When La2Co2SnGeC (Cm) is calculated with r2SCAN, the formation energy is -0.5 eV atom⁻¹.

We ran r2SCAN+rVV10 on Sr2AgP (R-3m) and found that its formation energy is -0.7 eV atom⁻¹.

When Ca3PbF2 (Cmcm) is calculated with r2SCAN, the formation energy is -2.5 eV atom⁻¹.

When Cs2KSn2Br7 (I4/mmm) is calculated with r2SCAN+rVV10, the formation energy is -1.4 eV atom⁻¹.

When Ba2H2Po (I4/mmm) is calculated with r2SCAN+rVV10, the formation energy is -1.2 eV atom⁻¹.

When YZrSb (P4/nmm) is calculated with r2SCAN+rVV10, the formation energy is -1.0 eV atom⁻¹.

We ran r2SCAN+U on Mn3O4F2 (P1) and found that its formation energy is -2.2 eV atom⁻¹.

We ran r2SCAN+U on NaLiPuCl5 (C2/c) and found that its formation energy is -2.2 eV atom⁻¹.

We ran r2SCAN on ScHfAl2 (Cmmm) and found that its formation energy is -0.4 eV atom⁻¹.

When Y2Pd3Al5 (Cmc21) is calculated with r2SCAN, the formation energy is -0.8 eV atom⁻¹.

We ran r2SCAN on AgIn2S3Cl (R-3m) and found that its formation energy is -0.8 eV atom⁻¹.

When Ba2SrWN4 (Pmn21) is calculated with r2SCAN, the formation energy is -1.1 eV atom⁻¹.

We ran r2SCAN on Sc2GaSi (P21/m) and found that its formation energy is -0.8 eV atom⁻¹.

When Ba6PdAg (R-3) is calculated with r2SCAN, the formation energy is -0.2 eV atom⁻¹.

When V4CNS2 (P-3m1) is calculated with r2SCAN, the formation energy is -1.0 eV atom⁻¹.

When Y2Si(PO4)2(P2O7) (P21212) is calculated with r2SCAN, the formation energy is -2.9 eV atom⁻¹.

We ran r2SCAN on Sc13Hf2 (P-1) and found that its formation energy is 0.1 eV atom⁻¹.

When Rb4KBr5 (Immm) is calculated with r2SCAN+rVV10, the formation energy is -2.0 eV atom⁻¹.

We ran r2SCAN+rVV10 on C8H6Br2O4 (P21/c) and found that its formation energy is -0.3 eV atom⁻¹.

We ran r2SCAN on Li2CeCu2S4 (C2/m) and found that its formation energy is -1.3 eV atom⁻¹.

When UCr4C4 (I4/m) is calculated with r2SCAN, the formation energy is -0.1 eV atom⁻¹.

We ran r2SCAN on Hf6MnIn2 (P-62m) and found that its formation energy is -0.2 eV atom⁻¹.

We ran r2SCAN+rVV10 on NaH2PO2 (C2/m) and found that its formation energy is -1.4 eV atom⁻¹. In the lab, NaH2PO2 (phase not stated) shows a formation enthalpy of -839 kJ/mol (298 K).

We ran r2SCAN on Pd8AlSn2 (Immm) and found that its formation energy is -0.5 eV atom⁻¹.

We ran r2SCAN on SrSn (Pnma) and found that its formation energy is -0.8 eV atom⁻¹.

We ran r2SCAN on CaNi4Ga2 (P42/mnm) and found that its formation energy is -0.3 eV atom⁻¹.

We ran r2SCAN on LaNiBC (P4/nmm) and found that its formation energy is -0.4 eV atom⁻¹.

We ran r2SCAN on phenacite-type lithium molybdate and found that its formation energy is -2.3 eV atom⁻¹. Experiment gives it a formation enthalpy of -1521 kJ/mol (hexagonal).

We ran r2SCAN on Y2MgAu4Zn3 (P-4m2) and found that its formation energy is -0.6 eV atom⁻¹.

We ran r2SCAN on PdPt9Sn2 (P4/mmm) and found that its formation energy is -0.2 eV atom⁻¹.

We ran r2SCAN+rVV10 on C28H12F4I2N2 (P-1) and found that its formation energy is 0.0 eV atom⁻¹.

When HfCuGa2 (Cmcm) is calculated with r2SCAN, the formation energy is -0.4 eV atom⁻¹.